Computed values

Q: What does r2SCAN give for RhIr2Zn5 (I4/mmm, tetragonal)?
A: The real part of the dielectric constant at a wavelength of 633 nm is -2.3 and the ε2 at 633 nm is 21.

Q: What does r2SCAN give for Sr2Pd6As3 (P-62m, hexagonal)?
A: The real part of the dielectric constant at a wavelength of 633 nm is 1.9 and the ε2 at 633 nm is 19.

Task: estimate the r2SCAN result for Pd2ZrTe4 (Cmcm, orthorhombic).
Answer: real part of the dielectric constant at a wavelength of 633 nm -4.0 and ε2 at 633 nm 21

Q: What does r2SCAN give for LaPd2GaGe (P4/nmm)?
A: The real part of the dielectric constant at a wavelength of 633 nm is -4.1 and the ε2 at 633 nm is 12.

Q: What does r2SCAN give for V4CoIr4 (I4/mmm, tetragonal)?
A: The real part of the dielectric constant at a wavelength of 633 nm is 12 and the ε2 at 633 nm is 46.

Task: estimate the r2SCAN result for Mg3Rh3Sn (R-3m, rhombohedral).
Answer: real part of the dielectric constant at a wavelength of 633 nm -2.7 and ε2 at 633 nm 26

Task: estimate the r2SCAN result for Sc2NiAl8 (P4/mmm).
Answer: real part of the dielectric constant at a wavelength of 633 nm 7.4 and ε2 at 633 nm 26

Q: What does r2SCAN give for Sr2Au5Ge (I4mm, tetragonal)?
A: The real part of the dielectric constant at a wavelength of 633 nm is -6.2 and the ε2 at 633 nm is 14.

Q: What does r2SCAN give for MgIn6Ga2 (Immm, orthorhombic)?
A: The real part of the dielectric constant at a wavelength of 633 nm is -36 and the ε2 at 633 nm is 18.

Q: What does r2SCAN give for Mg8AuAl2 (Immm, orthorhombic)?
A: The real part of the dielectric constant at a wavelength of 633 nm is -26 and the ε2 at 633 nm is 33.

Q: What does r2SCAN give for FeRuAlSi (F-43m, cubic)?
A: The real part of the dielectric constant at a wavelength of 633 nm is 8.0 and the ε2 at 633 nm is 16.

Task: estimate the r2SCAN result for Zr2RhAu (P4/mmm, tetragonal).
Answer: real part of the dielectric constant at a wavelength of 633 nm -8.5 and ε2 at 633 nm 10

Q: What does r2SCAN give for Mg4NiSb (Immm, orthorhombic)?
A: The real part of the dielectric constant at a wavelength of 633 nm is -2.9 and the ε2 at 633 nm is 28.

Q: What does r2SCAN give for Pd12AlSn3 (P4/mmm, tetragonal)?
A: The real part of the dielectric constant at a wavelength of 633 nm is -6.9 and the ε2 at 633 nm is 32.

Task: estimate the r2SCAN result for Y3Ru3Ga (Cmcm, orthorhombic).
Answer: real part of the dielectric constant at a wavelength of 633 nm -1.2 and ε2 at 633 nm 24

Q: What does r2SCAN give for Co2NiInC (P4/mmm, tetragonal)?
A: The real part of the dielectric constant at a wavelength of 633 nm is 2.3 and the ε2 at 633 nm is 16.

Q: What does r2SCAN give for Sc4Pd2Zn5 (P2/m, monoclinic)?
A: The real part of the dielectric constant at a wavelength of 633 nm is -9.1 and the ε2 at 633 nm is 12.

Task: estimate the r2SCAN result for SrMgPdGa2 (Imm2, orthorhombic).
Answer: real part of the dielectric constant at a wavelength of 633 nm -6.7 and ε2 at 633 nm 18

Task: estimate the r2SCAN result for Cu5AgZn6 (Cmmm, orthorhombic).
Answer: real part of the dielectric constant at a wavelength of 633 nm -11 and ε2 at 633 nm 3.0

Task: estimate the r2SCAN result for AgZn3Ga12 (C2/m, monoclinic).
Answer: real part of the dielectric constant at a wavelength of 633 nm -42 and ε2 at 633 nm 23

Task: estimate the r2SCAN result for Hf2PdSb3 (P-4m2, tetragonal).
Answer: real part of the dielectric constant at a wavelength of 633 nm -2.8 and ε2 at 633 nm 19

Q: What does r2SCAN give for Y2MgRh4Si3 (P-4m2)?
A: The real part of the dielectric constant at a wavelength of 633 nm is -0.02 and the ε2 at 633 nm is 16.

Q: What does r2SCAN give for Ca2RhAu (P4/mmm, tetragonal)?
A: The real part of the dielectric constant at a wavelength of 633 nm is -9.6 and the ε2 at 633 nm is 10.

Q: What does r2SCAN give for Ba2PdInO6 (Fm-3m, cubic)?
A: The real part of the dielectric constant at a wavelength of 633 nm is 8.6 and the ε2 at 633 nm is 3.7.

Q: What does r2SCAN give for Cu2TiS4 (Imma, orthorhombic)?
A: The real part of the dielectric constant at a wavelength of 633 nm is 0.30 and the ε2 at 633 nm is 13.

Task: estimate the r2SCAN result for Zr4Fe4Si7 (I4/mmm, tetragonal).
Answer: real part of the dielectric constant at a wavelength of 633 nm 5.0 and ε2 at 633 nm 21

Task: estimate the r2SCAN result for Sc2MgPd4Al (P4/mmm, tetragonal).
Answer: real part of the dielectric constant at a wavelength of 633 nm -3.2 and ε2 at 633 nm 6.4

Task: estimate the r2SCAN result for Y5Cu4In (P4/mmm).
Answer: real part of the dielectric constant at a wavelength of 633 nm -1.1 and ε2 at 633 nm 11

Q: What does r2SCAN give for Y2NiPd3Al4 (P-4m2, tetragonal)?
A: The real part of the dielectric constant at a wavelength of 633 nm is -8.9 and the ε2 at 633 nm is 10.

Q: What does r2SCAN give for Mg4PtGa3 (Pmm2, orthorhombic)?
A: The real part of the dielectric constant at a wavelength of 633 nm is -8.6 and the ε2 at 633 nm is 33.

Task: estimate the r2SCAN result for Ca2Pd3Ge2 (C2/m).
Answer: real part of the dielectric constant at a wavelength of 633 nm -3.8 and ε2 at 633 nm 13

Q: What does r2SCAN give for Ti4ZnC2S (P-6m2, hexagonal)?
A: The real part of the dielectric constant at a wavelength of 633 nm is 2.1 and the ε2 at 633 nm is 15.